At the r²SCAN level, a Zn atom (bonded to 4 O at 1.95 to 2.05 Å) in melt-quenched amorphous InGaZnO4 (quench rate 3 K/ps) (melt-quench model no. 7, without defects) (remark: such values missed their lab check; a learned potential made the glass; the sign means little, as η is near 1) shows a C_Q (e²qQ/h) of ⁶⁷Zn of -18.8 MHz and a ηQ of 0.96.